First-principles data

With PET-MAD-S 1.6+D3(BJ) (machine-learned potential), we obtain for a 2D slab of Zn₃PbSi₂Cl₁₈ (remark: doubtful: the cell and its end members may not have kept one structure) a ΔE_mix vs. isostructural 2D ZnPbCl₆ and 2D ZnSiCl₆ of 1.712 meV atom⁻¹.